SnSSe (space group P21/m), sheet, 2 layers
functional: HSE06@PBE
electron affinity: 5.02 eV